First-principles data

We ran LDA on a Ga substitutional on Co in Ca2CoC2N2 (No. 72) (1 of 4 replaced) and found that its DOS near E_F (about ±0.4 eV) is 0.233 states/eV per atom.
When Ba2Au5Sb2As (No. 115) is calculated with HSE06 (remark: doubtful), the DOS near E_F (about ±0.4 eV) is 0.264 states/eV per atom.
When CaVB4 (P6/mmm) is calculated with r²SCAN, the DOS near E_F (about ±0.4 eV) is 0.329 states/eV per atom.
When neutral Sc on the In site in ScCo2In (No. 123) (32-atom supercell) is calculated with r²SCAN, the DOS near E_F (about ±0.4 eV) is 0.467 states/eV per atom.
We ran r²SCAN on the neutral Ti vacancy (site 2 of 2) in Ti4C2AsP (No. 187) (32-atom supercell) and found that its DOS near E_F (about ±0.4 eV) is 0.473 states/eV per atom.
We ran HSE06 on SrCo2Al9 (No. 191) and found that its DOS near E_F (about ±0.4 eV) is 0.133 states/eV per atom.
When Nb15In (Pm-3m) is calculated with r2SCAN+D3(BJ)-ATM, the DOS near E_F (about ±0.4 eV) is 1.060 states/eV per atom.
When the neutral Hf vacancy in Hf6N2O (No. 162) (27-atom supercell) is calculated with r2SCAN+SOC, the DOS near E_F (about ±0.4 eV) is 0.574 states/eV per atom.